Computed values

| formula | space group | method | remark | formation energy [eV/atom] |
|---|---|---|---|---|
| tetragonal Bi₂Sr₄O | I4/mmm | r2SCAN+rVV10 | doubtful: it includes the strain energy of another functional's geometry | -1.75 |
| monoclinic TaZrSc₂N₄ | P2/m | GGA-PBEsol | - | -1.90 |
| tetragonal Al₂Ag₅Ca₂ | P4/mmm | LDA | - | -0.25 |
| Ag2ZnSiSe2Te2 | C2 | PET-OMat-S (machine-learned potential) | - | -0.26 |